{"compound": "triclinic C13H12BrCl2NO5", "space_group": "P-1, No. 2", "method": "DFT-HSE06", "calculated direct band gap [eV]": 3.87, "calculated band gap with SOC [eV]": 3.78}
{"compound": "orthorhombic CoSi2 (cobalt disilicide)", "space_group": "Cmce, No. 64", "method": "DFT-r2SCAN", "ε1 at 633 nm": 4.8, "ε″(633 nm)": 10}
{"compound": "orthorhombic Ni5ZnGa2", "space_group": "Cmmm, No. 65", "method": "DFT-r2SCAN", "ε″ (interband, 3 eV)": 9.1, "ε″ (interband, 5 eV)": 10}
{"compound": "Mg3PdAg2", "space_group": "P4/mmm", "method": "DFT-r2SCAN", "V/N [Å^3/atom]": 17.3}